Calculated properties

Within SevenNet-0 (machine-learned potential), TaPd (space group P4/nmm) (-1.6% uniaxial strain along [100]) is found to have an energy relative to the unstrained cell of -0.143 meV/atom and a uniaxial stress, positive in tension of 0.170 GPa.
the magnesium mercury oxide MgHg3O4 (space group #65) was studied in GGA-PBEsol, where its density of states within about 0.2 eV of the Fermi level equals 0.129 states/eV per atom.
rock-salt InN (space group Fm-3m) (-0.5% uniaxial strain along [111]) was studied in HSE, where its calculated smallest direct gap equals 1.931 eV, its energy relative to the unstrained cell equals 0.328 meV/atom and its uniaxial stress, positive in tension equals -1.682 GPa. Measurements on unstrained InN (wurtzite, P63mc) find a band gap of 0.7 eV (298 K, approximate).
the lanthanum palladium arsenide LaPdAs (space group #109) was studied in GGA-PBEsol (remark: without LO-TO splitting), where its highest zone-center phonon frequency equals 241 cm-1.